Simulation summary

At the HSEsol level, Cs15AgPd8I16Cl32 in Imm2 shows a heat of formation of -1.2 eV atom⁻¹.

At the r2SCAN+U level, CaCe2NdAl3SiO12 in No. 15 (remark: 4f moments left out; the magnetic order is undecided) shows a net spin moment of 0.1 Bohr magnetons per atom.

At the r2SCAN+rVV10 level, the calcium tin fluoride CaSnF6 in No. 163 shows a theoretical density of 3.84 g/cm^3, a formation energy ΔE_cp relative to the most competing phases of -69 meV atom⁻¹ and an atomization energy per atom of 4.69 eV atom⁻¹.

According to DFT-r2SCAN, chalcopyrite CuInTe2 (101) has a surface energy of 0.4 J/m².

According to DFT-r2SCAN, the (101) surface of V3W2Re2Os2Al in I4/mmm has a surface energy of 3.3 J/m².

According to r2SCAN+rVV10, AgAl(NH3)F4 in No. 4 has a self-trapped hole (STH) binding energy of 0.74 eV and a STH level depth of 1.62 eV.

According to DFT-r2SCAN, Cs5Ir14O28 in P-6 has a shear elastic modulus of 21 GPa and a Young's modulus of 54 GPa.

At the DFT-r2SCAN level, the (010) surface of Fe2NiSi3 in Cmmm shows a surface energy of 1.3 J/m².

According to DFT-r2SCAN, Ti3W3C5N in No. 186 has a net spin moment of 0.0 Bohr magnetons per atom.

At the r2SCAN+rVV10 level, a neutral Sb vacancy in NaSbTe2 in R-3m (Sb-rich) shows a defect formation energy of 2.2 eV.

At the r2SCAN+U level, Mg2V2O7 in C2/m shows a net spin moment of 0.0 Bohr magnetons per atom.

At the DFT-r2SCAN level, the thorium nitride Th2N in No. 164 shows a net spin moment of 0.0 Bohr magnetons per atom.

At the DFT-r2SCAN level, H at an interstitial site in nickel copper germanide Ni6CuGe in No. 225 shows a binding energy of a single interstitial H atom of 0.19 eV, a ΔV_rel(H_i) of 2.0 Å³, a Δμ_tot of the cell upon incorporation of a single H atom of -0.55 μB and a drop in the cell's total magnetization with one H atom added of 0.55 μB.

According to DFT-r2SCAN, TiAg6Al2 in I4/mmm has a heat of formation of -0.1 eV atom⁻¹.

At the DFT-r2SCAN level, Al3BC in No. 156 shows an atomic volume of 12 A^3/atom.

According to DFT-r2SCAN, TiCo2Cu intermetallic in No. 225 has a site magnetic moment (max.) of 1.45 μB, a magnetization of 0.00 T and a modulus of the electron spin polarization P(E_F) of 0.00 %.

At the r2SCAN+U level, FeRh2O4 in I41/amd shows a theoretical E_g of 1.1 eV.

At the the study of adsorption in HSE06+D4 (starting from r2SCAN+rVV10's structures) level, the (110) surface plane of zinc indium sulfide ZnIn2S4 in No. 82 shows a hydrogen adsorption energy E_ads at the HSE06-D4 level of 0.45 eV.

According to DFT-HSE06, the yttrium tungsten nitride Y2WN4 in No. 62 has an atomic volume of 15 A^3/atom.

At the DFT-r2SCAN level, the (110) surface plane of lithium zinc aluminum oxide LiZn2AlO4 in No. 31 shows an ionization energy of 6.3 eV.

At the DFT-r2SCAN level, YNiH3 in Cmcm shows a theoretical E_g of 0.0 eV.

According to DFT-HSE06, the magnesium zinc oxide Mg4ZnO5 in No. 15 has an atomic volume of 9 A^3/atom.

According to DFT-r2SCAN, the (100) surface plane of barium zirconium nitride BaZr4N6 in No. 13 has an ionization energy of 1.5 eV.

At the DFT-r2SCAN level, LiMg3Pt2Ga2 in P3m1 shows an incompressibility of 88 GPa.

According to r2SCAN+rVV10, Cd14GeTe16 (001) in No. 111 has a surface energy of 0.5 J/m².

At the G0W0@r2SCAN level, the barium zinc oxide BaZn3O4 in No. 11 shows a theoretical G0W0 band gap of 3.77 eV.

According to DFT-HSE06, the thallium copper aluminum oxide TlCu7Al6O14 in No. 148 has a theoretical E_g of 2.7 eV.

At the DFT-r2SCAN level, Hf3Au4Sn4 intermetallic in No. 31 (remark: with spin-orbit coupling) shows a formation energy ΔE_cp relative to the most competing phases of 107 meV atom⁻¹.

According to DFT-r2SCAN, Cu8Ni4Fe3AlS16 in No. 121 has a heat of formation of -0.5 eV atom⁻¹.

According to r2SCAN+rVV10, Ca5Ag3 in I4/mcm has a net spin moment of 0.0 Bohr magnetons per atom.

According to DFT-r2SCAN, TaV3Ru6 in P21/m has a charge-current spin polarization P_j (majority spin positive) of 0.00 %, a lowest Drude plasma frequency in any crystal direction of 2.11 eV, a maximum plasma frequency over all directions of 3.12 eV, a bulk resistivity times mean free path, ρ_0λ of 22.7 10⁻¹⁶ Ω m², a ρ_0λ along the optimal transport axis of 17.1 10⁻¹⁶ Ω m² and a resistivity times electron mean free path along the axis where the product is largest of 33.0 10⁻¹⁶ Ω m².

At the DFT-r2SCAN level, the titanium germanide TiGe in No. 225 shows a theoretical E_g of 0.0 eV.